First-principles data

## ordered Si0.5Ge0.25Sn0.25 (space group R3m), Bi on the Sn site (BiSn) (site 1 of 2), 1/8 substitution
r2SCAN+SOC results
calculated gap between the highest occupied and lowest unoccupied levels: 0.000 eV

## K2NiF4-type barium orthostannate, Ge on the O site (GeO) (next to 1 Sn), 1/20 substitution
PBEsol+D3(BJ) results
calculated gap between the highest occupied and lowest unoccupied levels: 0.736 eV

## In6PAs3Sb2 (space group P-4m2), Cd on the In site (CdIn) (next to 4 As), 1/12 substitution
r2SCAN+rVV10 results
calculated gap between the highest occupied and lowest unoccupied levels: 0.000 eV

## Cd2Sn2PAs3 (space group C2)
PBEsol results
calculated gap between the highest occupied and lowest unoccupied levels: 0.018 eV

## TaSe2 (tantalum diselenide), neutral Ta-on-Se antisite defect (TaSe) in a sheet, cell size N_atoms = 36
PBEsol results
calculated gap between the highest occupied and lowest unoccupied levels: 0.000 eV

## In4As3Sb (space group P1)
PBEsol results
calculated gap between the highest occupied and lowest unoccupied levels: 0.000 eV

## tetragonal strontium hafnate, Ir on the Hf site (IrHf), 1/8 substitution
HISS results
calculated gap between the highest occupied and lowest unoccupied levels: 2.640 eV
total magnetization of the cell: 1 Bohr magnetons
maximum local spin moment: 0.625 Bohr magnetons

## TlPbBr3 (space group Cmcm), Se on the Br site (SeBr) (2-fold site), 1/18 substitution
RS-DDH results
calculated gap between the highest occupied and lowest unoccupied levels: 1.998 eV
total magnetization of the cell: 1 Bohr magnetons
maximum local spin moment: 0.544 Bohr magnetons

## InGaAlSb3 (space group P3m1), Si on the Al site (SiAl) (site 2 of 2), dopant: Si, 12.5%
HSE06 results
calculated gap between the highest occupied and lowest unoccupied levels: 0.000 eV
calculated maximum bandgap in the neighbourhood of the Fermi energy: 0.261 eV

## Ta3Al2C (space group P4132), Na substituting for Al, 1 in 8
HSE06 results
calculated gap between the highest occupied and lowest unoccupied levels: 0.000 eV

## Pb4SnSe4Te (space group Cm), neutral Pb-on-Se antisite defect (PbSe) (site 2 of 4), cell size N_atoms = 30
HSE06 results
calculated gap between the highest occupied and lowest unoccupied levels: 0.000 eV

## SrMg2H6 (space group P4/mmm), neutral H vacancy (site 3 of 3), 72-atom cell
evGW0@r2SCAN results
calculated gap between the highest occupied and lowest unoccupied levels: 2.505 eV